Computed values

Crystal & Space group & experimental value & Theory & Remark & Formation energy [eV/atom] \\
\hline
SiO2 & I4_1/amd & SiO2 (phase not stated): formation enthalpy -911 kJ/mol, or -3.15 eV/atom & DFT-LDA & - & -2.98 \\
Hf3TiCN3 & I4mm & - & DFT-LDA & doubtful: it includes the strain energy of another functional's geometry & -1.88 \\
HfTi3AlN3 & P-6m2 & - & DFT (PBEsol) & - & -1.59 \\
ordered AlP0.75As0.25 & I-42m & - & DFT-LDA & - & -0.57 \\
PbCaSn2O6 & P4/mmm & - & DFT (PBEsol) & - & -1.80 \\
SnGe2Te3 & P4/mmm & - & DFT (PBE) & - & -0.15 \\
CaNiBi & Pnma & - & DFT (PBE) & - & -0.46 \\
ordered PtS0.5Se1.5 & P3m1 & - & rev-vdW-DF2 & - & -0.40 \\